{"formula": "β-PtI2", "sg": "P21/c", "xc": "rev-vdW-DF2", "lattice constant a [Å]": 6.694, "lattice constant b [Å]": 8.559, "lattice constant c [Å]": 6.883, "density [g/cm³]": 7.780, "mean distance to the nearest neighbour [Å]": 2.625, "β of the conventional cell [°]": 103.6, "experiment": "density 7.65 g/cm³"}